First-principles data

Pr₂CoCu₃B₄ in C222, No. 21 was studied in PBEsol (remark: doubtful: the cell and its end members may not have kept one structure), where its energy of mixing from PrCo2B2 and PrCu2B2 in the I4/mmm structure equals 133.1 meV/atom.